Calculated properties

- Bi₃SbS₃Te₃, 2D sheet, -1% biaxial strain in its plane: HSE06@PBE (remark: doubtful) ionization potential 5.94 eV
- gamma-GaSe, +1.5% biaxial strain in the (0001) plane, other dimensions held: rVV10 lowest optical phonon at the zone centre (negative if imaginary) 54.38 cm⁻¹
- MgCdZn2S4 (Pm): GLLB-SC hole mass (harmonic mean over directions) 0.565 m_e
- Sc8AlInN10 (R-3m): GGA-PBE volume 11.4 Å³ per atom